Simulation summary

Task: estimate the LAK result for TiV2W3N6 (Imm2) (remark: doubtful: it includes the strain energy of another functional's geometry).
Answer: energy of mixing from VWN2 and TiWN2 in the Imm2 structure -0.657 meV/atom